An O atom (bonded to 2 In and 2 Ga; 3.65 Å from the defect) at interstitial H (charge +1; as a hydroxyl; nearest metals In at 2.5 Å, In at 2.6 Å, Ga at 2.6 Å, In at 2.6 Å and In at 2.7 Å) in amorphous In-Ga oxide (In:Ga = 2:1) was studied in DFT (r2SCAN) (remark: such values missed their lab check; a learned potential made the glass), where its ¹⁷O QCC (C_Q) equals 2.62 MHz and its quadrupolar asymmetry equals 0.68. Within DFT (PBEsol), randomly placed Al vacancies in PdAl (P213) (6.2 per 100 lattice sites, or 12% of the Al sites) is found to have a density ρ of 7.78 g/cm³ and a volume change relative to the perfect crystal with the same number of lattice sites (uncertainty at least 0.5 percentage points) of -2.5 %. atomic H adsorbed on Al-terminated θ-CuAl2(001) precovered with 4.8 N(CH3)2 per nm² (A = 1.46 nm²) was studied in rev-vdW-DF2 (remark: this method missed its lab check on clean surfaces; the surface itself rearranges; the search may have missed a lower arrangement of the layer), where its E_form (ref. H2(g)) equals -0.02 eV and its coverage-induced change in adsorption energy from the clean surface (positive if weaker) equals 0.07 eV. Within transition-state theory on optB88-vdW//r2SCAN+rVV10, the reaction MoO2(acac)2 → MoO(acac)2* + O* (MoO2(acac)2 = bis(acetylacetonato)dioxomolybdenum) on bare Mo(110) slab (1.54 nm² supercell, gas pressure 10 Pa) (remark: r2SCAN+rVV10 missed its lab check on sticking probabilities; a higher saddle may lie on the way; a lower path may exist; a structure isn't fully relaxed; an unconfirmed saddle; other bonds change too; the adsorbed molecule has a nearly broken bond; with estimated vibrations) is found to have a log₁₀ of the net reaction rate per surface site (s⁻¹) at 150 °C, side reactions ignored of 4.2, a log₁₀ of the net reaction rate per surface site (s⁻¹) at 250 °C, side reactions ignored of 4.1, a log₁₀ of the net reaction rate per surface site (s⁻¹) at 350 °C, side reactions ignored of 4.1 and a log₁₀ of the net reaction rate per surface site (s⁻¹) at 450 °C, side reactions ignored of 4.0. Within DFT (r2SCAN), an O atom (bonded to 1 In and 3 Zn; 3.40 Å from the defect) at interstitial H (charge -1; as a hydroxyl; nearest metals Zn at 2.5 Å, Zn at 2.5 Å, Zn at 2.6 Å, In at 2.7 Å and In at 2.7 Å) in a-In–Ga–Zn–O with cation ratio In:Ga:Zn = 2:1:3 (remark: not checked against measurements; a learned potential made the glass; metals trap two of the electrons, and in HSE06 such forms are almost never as stable as charge +1; includes a lasting rearrangement of the glass; without the cell's charged background, about 0.2 eV higher per unit of positive charge; with the core hole its sign may differ) is found to have an O 1s BE shift (initial state only) vs. mean O BE of the defect-free film of -0.57 eV and an initial-state O 1s core-level binding energy shift relative to the same atom in the defect-free structure of -0.12 eV. Within r2SCAN+rVV10, a wurtzite Al0.75Y0.25N(0001) film sandwiched between Si-terminated CoSi2(111) electrodes under short-circuit conditions (8 cation planes thick, ordered alloy with zigzag chains of the rarer cation, fluorite-type CoSi2 strained to fit the film, abrupt single-domain model, at the interface that the polarization points away from) (remark: not checked against measurements; an electrode reconstructed) is found to have a 2D density of Al(film)···Si(electrode) close contacts of 5.4 per nm², a smallest interatomic separation between film-side Al and electrode-side Si of 2.73 Å, an average length of interfacial contacts between Al atoms of the film and Si atoms of the electrode of 2.75 Å, a 2D density of Y(film)···Si(electrode) close contacts of 5.4 per nm², a smallest interatomic separation between film-side Y and electrode-side Si of 2.84 Å and an average length of interfacial contacts between Y atoms of the film and Si atoms of the electrode of 3.18 Å. Within scalar-relativistic MP2, an isolated neutral Zn–La atom pair (lowest state found, referenced to the free atoms) (remark: not checked against measurements) is found to have a two-body interaction energy at 1.5 Å separation of 22.79 eV, a two-body interaction energy at 1.6 Å separation of 15.69 eV, a two-body interaction energy at 1.8 Å separation of 7.689 eV, a two-body interaction energy at 2.4 Å separation of 0.537 eV and a two-body interaction energy at 2.6 Å separation of 0.058 eV. polar orthorhombic (Pca21) Hf0.5Zr0.5O2 with Sc on 6.25% of the cation sites and compensating vacancies on 1.56% of the O sites (film orientation (111), biaxial strain 0%, one Hf15Zr15Sc2O63 SQS, switching path: uniform, polar ↔ spacer layer swap) was studied in r2SCAN+rVV10, where its volume per cation site at the transition state equals 33.41 Å3 and its computed E_gap (at the transition state) equals 4.31 eV. The (V_{Si} + V_{O}) complex in zircon-type HfSiO4 (charge -2, atom: Hf with 8 O at 1.99 to 2.69 Å, 2.6 Å from the defect) was studied in r2SCAN ΔSCF (remark: such values missed their lab check, which had only other elements; the frozen core may make Hf's shifts 10 to 20% too large), where its change in hafnium 4f binding energy from its perfect-crystal value equals -1.57 eV, its Hf 4f initial-state CLS vs. defect-free bulk equals -1.59 eV and its ΔEB(Hf 4f) due to final-state effects (vs. the pristine host) equals 0.02 eV. An O atom (bonded to 3 In; to 4 In without the defect; 3.52 Å from the defect) at an O vacancy (charge +2; the missing O was bonded to 3 In and 1 Zn; nearest metals In at 2.4 Å, In at 2.6 Å, Zn at 2.8 Å, In at 3.2 Å and Zn at 3.3 Å) in amorphous InGaZnO4 of low density (5.24 g/cm³) was studied in DFT (r2SCAN) (remark: such values missed their lab check; a learned potential made the glass; includes a lasting rearrangement of the glass; the sign means little, as η is near 1), where its ¹⁷O QCC (C_Q) equals -4.01 MHz and its quadrupolar asymmetry equals 0.96. Within r2SCAN+rVV10, a free-standing (0001) film of 3 cation layers cut from wurtzite (P63mc) GaN (2×2 cell, with 3 × (F⁻ added on the positive face and H⁺ added on the negative face) per 35 Å² cell) (remark: not checked against measurements) is found to have a ⟨d_bond⟩ in cation layer 1 from the P+ face of 1.981 Å, a ⟨d_bond⟩ in cation layer 2 from the P+ face of 1.951 Å and a ⟨d_bond⟩ in cation layer 3 from the P+ face of 1.937 Å. Within ωB97M-V//ωB97X-D3(BJ), ion-pair production in the gas phase (e + CFBrI2 → CFI2⁺ + Br⁻ + e) (remark: not checked against measurements) is found to have an Eth (thermochemical, 0 K) of 6.85 eV. Within ωB97M-V/SMD//B3LYP-D4, the breaking of the Ge-Sn bond in a cluster model of GeSn, GeH3-SnH3, on reaction with HF in the aqueous phase (direct mechanism with no adduct intermediate, 3 additional explicit waters, etchant concentration 1 mol/L) (remark: this method missed its lab check) is found to have a ΔG‡(25 °C, largest rise from reactants or any earlier minimum) of 143.5 kJ/mol, a log10(k_Eyring/s⁻¹) per bond at 25 °C with 1 mol/L etchant of -12.3 and a common logarithm of the per-bond second-order rate constant k2 in L mol⁻¹ s⁻¹ (Eyring theory, 25 °C, infinite dilution) of -12.3. Within PBE0-D3(BJ)//ωB97X-D3(BJ), the gas-phase addition MoO2Br2 + HI → MoO(OH)Br2I (remark: not checked against measurements; part of the path wasn't followed, so the barrier may be higher) is found to have an enthalpy of the singlet transition state relative to the separated reactants at 298 K of 47.4 kJ/mol. polar orthorhombic (Pca2_1) Hf0.5Zr0.5O2, La on 6.25% of cation sites, Ga on 6.25% of cation sites, compensating O vacancies on 3.12% of O sites (fully relaxed, single Hf14Zr14La2Ga2O62 SQS) was studied in r2SCAN+rVV10 (remark: not checked against measurements), where its Hill bulk modulus, BH equals 195 GPa and its shear modulus (Voigt–Reuss–Hill average) equals 94 GPa. One impact of a neutral 25 eV F atom on bare (0001) face of Ru (snapshot at peak force on a projectile launched straight down at a 0 K slab, toward a spot 0.1 Å from the highest Ru atom, on a line 0.10 Å from a top Ru and 1.48 Å from another Ru 2.0 Å below the top) was studied in r2SCAN+rVV10 on r2SCAN geometries (remark: not checked against measurements; one trajectory, not a mean), where its relative potential energy (reference: substrate at rest, projectile far from the surface) equals 20.75 eV.